Simulation summary

Within PBE, monoclinic MgSc4In2HfO12 [C2] is found to have an effective mass of electrons of 0.51 m_0.
Within PBEsol, monoclinic BaSeS [Cc] is found to have an effective mass of electrons of 0.30 m_0.
monoclinic Bi2Sb2STe5 [Pm] was studied in PBE+D3(BJ) (remark: doubtful: the gap is so narrow that the bands may be inverted), where its effective mass of electrons equals 0.17 m_0.
Within PBE, Sr2PbMgNb2O9 [P-3m1] (remark: doubtful) is found to have an effective mass of electrons of 0.75 m_0.
Within PBE+D3(BJ), a nanosheet of rhombohedral SnZnSe2 [R3m] (N = 2 layers) is found to have an effective mass of electrons of 0.43 m_0.
MgZnSiO4 [Imma] was studied in r2SCAN, where its effective mass of electrons equals 0.36 m_0.
monoclinic Ga6TeSe3S2 [Cm] was studied in LDA, where its effective mass of electrons equals 0.12 m_0.
Within PW91, monoclinic Ag3NbO4 [C2/c] is found to have an effective mass of electrons of 2.93 m_0.